amorphous InGaZnO4 with a low mass density of 4.75 g cm⁻³, 13 non-hydroxyl O atoms (those within 4 Å of the defect) at interstitial H (charge +1; as a hydroxyl; nearest metals Zn at 2.5 Å, In at 2.6 Å, Zn at 2.6 Å, In at 2.8 Å and In at 3.0 Å) by r2SCAN (remark: not checked against measurements; a learned potential made the glass; without the cell's charged background, about 0.2 eV higher per unit of positive charge) → mean initial-state O 1s binding-energy shift (relative to the same atoms without the defect) 0.18 eV